DFT results

Calculations on rhombohedral CdHg2Zn2Se5 [R3m, no. 160] (biaxially strained by +2.4% in the (0001) plane) with Stillinger-Weber (force field) yield a frequency of the lowest Γ-point optical mode (negative values denote imaginary frequencies) of 29.17 1/cm.
Calculations on monoclinic Mg6Ga3Si2Ge [C2, no. 5] (biaxially strained by -1.6% in the (001) plane) with r2SCAN+SOC yield a mean atomic volume of 18.9 Å³ per atom.
With rVV10, we obtain for trigonal TiPtS2Se2 [P-3m1, no. 164] (at 4.5 gigapascals) a mean atomic volume of 19.2 Å³ per atom.
With MS-B86bl, we obtain for TiCrSn2O8 [Immm] a magnetization M of 0.17 μB/atom.
Calculations on orthorhombic Cd2TlPN4 [Pmn2_1, no. 31] with r2SCAN yield a calculated density of 7.726 g/cm3, a nearest-neighbor distance averaged over all atoms of 1.874 Å, an a-axis length of 6.621 Å, a b of 6.002 Å, a cell parameter along the c axis of 5.584 Å and an average Tl-site bond length (4 nearest neighbors) of 2.270 Å.
With r2SCAN, we obtain for tetragonal VCo3Al2 [P4/mmm, no. 123] (-2.4% [001] uniaxial strain) a magnetization M of 0.37 μB/atom.
With PBEsol, we obtain for tetragonal BaAgGaSn2 [I4mm, no. 107] (remark: without LO-TO splitting) a highest-frequency Γ mode without LO–TO splitting of 190 1/cm.
Calculations on cubic CaLiScIn [F-43m, no. 216] with PET-OMAD-S (machine-learned potential) yield a polycrystalline shear modulus in the Voigt-Reuss-Hill approximation of 25.63 GPa, a VRH Young's modulus of 63.55 GPa, a stiffness matrix element C11 of 60.97 GPa, a stiffness matrix element C12 of 30.63 GPa, a stiffness matrix element C44 of 36.41 GPa and a Poisson's ratio (Voigt–Reuss–Hill average) of 0.240.